DFT results

1. W2MoSi6, (100) film, about 12 Å thick ({112} on the underlying tetragonal axes): DFT (PBE) theoretical band gap 0.00 eV
2. (11-20)-oriented trigonal AlB₃N₄ surface (P3m1, trigonal), t_film = 6.8 Å: PBE+D3 electron affinity (EA) 3.11 eV
3. trigonal Al₃P₂As (P3m1, trigonal), neutral copper in an interstitial position, supercell size: 24 atoms: PBE+D3 (remark: doubtful) net μ_spin per cell 0.187 μ_B, maximum site-projected spin moment 0.056 μ_B
4. tetragonal ScGa₂YN₄ (P-42m, tetragonal): PET-MAD-S 1.6 (machine-learned potential) mean atomic volume 13.7 Å^3/atom